Computed values

compound; symmetry; system; measured; functional; result
niobium telluride NbTe2; -; two-dimensional structure; -; AM05; electronic density of states near the Fermi level (within about 0.2 eV) 1.074 states/eV per atom
lanthanum scandium oxide LaScO3; P3m1; -; LaScO3 (Pnma): static permittivity 30 (298 K); PBEsol; static dielectric constant ε_0 23.7
romarchite (SnO); -; +1.5% biaxial strain parallel to (001); -; optB88-vdW; "energy relative to the unstrained structure 3.803 meV per atom; half-trace of the in-plane stress tensor (compression negative) 2.024 GPa"
Ga3PSb2; P3m1; +1% uniaxial strain along [11-20]; -; PET-OMAD-S (machine-learned potential); "energy relative to the unstrained structure 0.557 meV per atom; uniaxial stress (tension positive) 0.729 GPa"